Computed values

| compound | case | method | remark | XPS chemical shift ΔEb of the In 3d level relative to its mean in the defect-free film [eV] |
|---|---|---|---|---|
| a-InGaZnO4 obtained at a quenching rate of 270 K ps⁻¹ | In atom (neighbours O at 2.04, 2.06, 2.08 and 2.14 Å; nearest metal Ga at 2.87 Å; 2.43 Å from the defect) at an O vacancy (charge +2; the missing O was bonded to 2 In and 1 Ga; nearest metals Ga at 1.9 Å, In at 2.4 Å, In at 2.6 Å, Ga at 3.5 Å and Ga at 3.5 Å) | LAK ΔSCF on r2SCAN geometries | not checked against measurements; a learned potential made the glass; without the cell's charged background, about 0.2 eV higher per unit of positive charge | 0.35 |